DFT results

When a surface Cu atom (bonded to H and 9 Cu, and to Ge of the adsorbate; 0.1 Å above the adsorbate-free surface's top heavy atom; one of 2 alike) beside the adsorbed product of the step GeH4 → GeH3* + H* on bare Cu(111) (coverage 1.14 per nm²) is calculated with r2SCAN on r2SCAN+rVV10 geometries (remark: the product may have lower forms), the Cu Bader charge (ground state) is 0.10 e, the Bader charge on Cu in the core-hole state, including the charge of the hole is 0.61 e and the highest minus lowest initial-state Cu 2p3/2 core-level shift (CLS) among like atoms is 0.23 eV.